Calculated properties

[mBJ] Cs2AlGaC4O12 [P-1], uniaxial [100] strain of +2%, laterally clamped: median energy of the optical transitions = 15.43 eV
[PBEsol] Co2CrGaO6 [R3]: median energy of the optical transitions = 1.323 eV
[r²SCAN] BaSr4SnS6 [C2/m]: median energy of the optical transitions = 5.595 eV
[PBEsol] Rb3ReO4 [Imm2] (remark: doubtful): median energy of the optical transitions = 6.845 eV